First-principles data

| compound | system | theory | remark | result |
|---|---|---|---|---|
| 4 layers of GaS stacked AbbA BccB CbbC BccB (anion sites in capitals) | stacking notation starts at the bottom, capitals mark anions | r2SCAN+rVV10 | not checked against measurements | mean electrostatic potential at the atomic positions in layer 2 referenced to that in layer 1 (bottom layer counted first) -4.2 mV; interlayer electron transfer from layer 1 up to layer 2 0.50 ×10¹² cm⁻²; mean electrostatic potential at the atomic positions in layer 3 referenced to that in layer 2 (bottom layer counted first) 0.5 mV; interlayer electron transfer from layer 2 up to layer 3 -0.01 ×10¹² cm⁻²; mean electrostatic potential at the atomic positions in layer 4 referenced to that in layer 3 (bottom layer counted first) -6.8 mV; interlayer electron transfer from layer 3 up to layer 4 0.03 ×10¹² cm⁻² |
| a 5-layer stack of H-MoTe2 in AbA CaC AbA BcB CaC stacking | sites lettered from the bottom, anions in capitals | HSE06 on r2SCAN+rVV10 geometries | not checked against measurements | mean electrostatic potential at the atomic positions in layer 2 referenced to that in layer 1 (bottom layer counted first) 57.8 mV; mean electrostatic potential at the atomic positions in layer 3 referenced to that in layer 2 (bottom layer counted first) -51.7 mV; mean electrostatic potential at the atomic positions in layer 4 referenced to that in layer 3 (bottom layer counted first) -54.2 mV; mean electrostatic potential at the atomic positions in layer 5 referenced to that in layer 4 (bottom layer counted first) -59.9 mV |